rhombohedral MgSnBi2 (R3m), neutral interstitial Cu (Cu(i)), 28-atom cell / PBE+D3(BJ) / density of states within about 0.4 eV of the Fermi level 0.223 states/eV per atom
In2PSb (R-3m) / RPBE / density of states within about 0.4 eV of the Fermi level 0.437 states/eV per atom
tantalum(IV) sulfide, sheet / PBEsol / density of states within about 0.4 eV of the Fermi level 0.440 states/eV per atom
tetragonal Mg2PdAg (P4/mmm), Pb substitutional on Ag (Pb(Ag)), 1 in 8 / vdW-DF2 / density of states within about 0.4 eV of the Fermi level 0.321 states/eV per atom
tetragonal SiGe2C (P-4m2), Ga substitutional on Si (Ga(Si)), 1 in 8 / PBEsol / density of states within about 0.4 eV of the Fermi level 0.164 states/eV per atom
orthorhombic PtPdSi2 (Pmc21) / PBEsol / density of states within about 0.4 eV of the Fermi level 0.255 states/eV per atom
trigonal TiNbAlC (P-3m1) / r2SCAN / density of states within about 0.4 eV of the Fermi level 0.324 states/eV per atom
L12-ordered Pt3Ni, neutral antisite Pt on the Ni sublattice (Pt(Ni)), 32-atom cell / PBE / density of states within about 0.4 eV of the Fermi level 1.464 states/eV per atom / spin polarisation near the Fermi level -7.68 % / largest spin moment on one atom 0.902 μB
cubic MgAg2Cd (Fm-3m) / r2SCAN+rVV10 / density of states within about 0.4 eV of the Fermi level 0.265 states/eV per atom
tetragonal CoNiSi4 (P4/mmm), neutral Ni vacancy defect (Vac(Ni)), 24-atom cell / SCAN / density of states within about 0.4 eV of the Fermi level 0.221 states/eV per atom
PbSiGe2 (P3m1), neutral Pb vacancy (next to 3 Ge and 1 Si), 32-atom cell / revPBE (remark: doubtful) / density of states within about 0.4 eV of the Fermi level 0.266 states/eV per atom
Pt3TeSe5 (P3m1) / r2SCAN+D3(BJ) / density of states within about 0.4 eV of the Fermi level 0.228 states/eV per atom
rhombohedral tetratantalum hafnium pentacarbide (R-3m) / PBEsol / density of states within about 0.4 eV of the Fermi level 0.282 states/eV per atom
cubic Zr6AlSn (Pm-3), neutral antisite Zr on the Sn sublattice (Zr(Sn)), 32-atom cell / PBEsol / density of states within about 0.4 eV of the Fermi level 1.136 states/eV per atom
platinum diselenide, sheet / r2SCAN (remark: doubtful: the average over energy may be far from the value at the Fermi level itself, and can even change the other way) / density of states within about 0.4 eV of the Fermi level 0.005 states/eV per atom
MnFeNi (P3m1), Cr substituting for Fe, 25% Cr / PBE / density of states within about 0.4 eV of the Fermi level 1.390 states/eV per atom